Computed values

- Al0.67Sc0.33N (wurtzite), Y content 12.5% of cation sites, 0 GPa, Al26Sc16Y6N48 quasirandom supercell, single configuration: r²SCAN (remark: the same calculation in r2SCAN+rVV10 missed its lab check) squared thickness-mode coupling factor k_t² 22.9 %
- CO on 4H-SiC(0001) terminated by one H atom per surface Si atom, 1.02 intact molecules per nm²: r2SCAN+rVV10 slab deformation energy 0.00 eV, adsorbate deformation energy 0.00 eV, interaction energy of the deformed adsorbate and surface -0.07 eV, adsorption energy contribution from nonlocal vdW correlation -0.06 eV, zero-point energy change upon adsorption (ΔZPE) 0.01 eV, highest harmonic wavenumber of the adsorbate 2189 cm⁻¹
- reaction SiCl* → Cl* + Si* on Si-terminated hexagonal MoSi2(10-11): rev-vdW-DF2 (remark: not checked against measurements) ΔE of reaction with adsorbates at infinite separation -0.20 eV
- HF on an a-HfO2 surface with an OH density of 6.7 nm⁻², 0.84 intact molecules per nm²: r2SCAN+rVV10 (remark: partly dissociated, with a bond stretched by over 18%; one small patch, and a learned potential made the glass; at best metastable, as a reacted form is lower in r2SCAN+rVV10) shortest H-O bond length between adsorbate and surface 1.25 angstrom, min. d(H···O), H-bond with the adsorbed molecule's F-H as the donor 1.25 angstrom, largest-magnitude change in F-H bond length on adsorption (signed) 0.166 angstrom
- Σ49 (9-14)[11-2] symmetric tilt grain boundary in fcc Al: RPBE (remark: the same calculation in r2SCAN missed its lab check) EGB 0.532 J m⁻²
- the gas-phase dissociative ionization e⁻ + Zn(iPr) → Zn⁺ + iPr + 2 e⁻: r2SCAN-D4//ωB97X-D3(BJ) (remark: not checked against measurements) thermodynamic threshold energy at 0 K 9.76 eV
- bare (0001) β-Si3N4, C atom (bonded to 3 H and In; one of 2 alike) of intact adsorbed InMe3, surface concentration Γ = 0.67 nm⁻²: r2SCAN on r2SCAN+rVV10 geometries (remark: the surface is metastable, as it has a lower form; partly dissociated, with a bond stretched by over 18%; at best metastable, as a reacted form is lower) ground-state Bader charge of C -0.39 e, final-state Bader charge of C, including the core-hole charge -1.22 e, number of electrons gained by the adsorbate on core-hole formation from Bader analysis, which overestimates the charge transfer 0.17, CLS_max − CLS_min for C 1s over like atoms (initial state) 0.19 eV
- freestanding (001)-oriented nonpolar Pbcn ZrO2 thin film with a thickness of 6 cation layers, indexed in a 5.0 × 5.6 × 5.2 Å basis, double-sided H2O adsorption, 1 per side per 28 Å² cell: r2SCAN+rVV10 (remark: not checked against measurements; the Pbcn crystal isn't quite a minimum; it may have no barrier to the lower form; sensitive to the arrangement of H; only metastable) absolute vacuum-level difference between the two surfaces 0.00 eV
- amorphous indium gallium zinc oxide with an atomic ratio of In:Ga:Zn = 1:3:6, O atom (bonded to 2 Ga and 1 Zn at 1.83 to 1.96 Å), defect-free quenched configuration #1: r2SCAN with semicore states (remark: such values missed their lab check; a learned potential made the glass) C_Q (e²qQ/h) of ¹⁷O 6.15 MHz
- fluorinated β-Ga2O3(010), with 11.6 F per nm², ligand transfer F* + TiCl4 → Cl* + TiFCl3, which hands Cl to a top Ga atom (originally bonded to 3 F and 2 O; already with 1 Cl in place of as many F), 1.37 nm² cell: HSE06-D3(BJ)//r2SCAN+rVV10 (remark: r2SCAN+rVV10 missed its lab check on barriers; a higher saddle may lie on the way; a lower path may exist; the surface is metastable, as it has a lower form) reaction barrier with respect to the adsorbed reactant 0.77 eV, transition state energy with respect to the separated reactants -0.53 eV, barrier for the reverse step, starting from the adsorbed products 0.79 eV
- elementary step *SiH3N(C(CH3)(NCH(CH3)2))(CH(CH3)2) → *iPr-amd + *SiH3 on δ-Ni2Si(100) (Ni-terminated, axes b < a < c), iPr-amd: N,N'-diisopropylacetamidinate: rev-vdW-DF2 (remark: not checked against measurements) ΔE of reaction with adsorbates at infinite separation -0.60 eV
- clean Ru(0001), (cyclopentadienyl)tris(dimethylamido)hafnium adsorbed on a full inhibitor layer of benzotriazole (bound by benzotriazole → C6H5N3*; 1.9 per nm²), less one molecule per cell,, lateral cell area 1.57 nm², under 10 Pa of gas: transition-state theory on rev-vdW-DF2//r2SCAN+rVV10 (remark: not checked against measurements; with estimated vibrations) log10 of the equilibrium site occupancy (fraction of sites) by the intact molecule at 250 °C, neglecting reactions -7.5